First-principles data

When PtGeS (Pca21, no. 29) (carriers: electrons) is calculated with HSE06 with spin-orbit coupling where it matters, over all directions, the mean electron effective mass is 0.26 m_e.
When ZnSnN2 (Pmc21, no. 26) is calculated with HSE06 with spin-orbit coupling where it matters, over all directions, the mean electron effective mass is 0.13 m_e.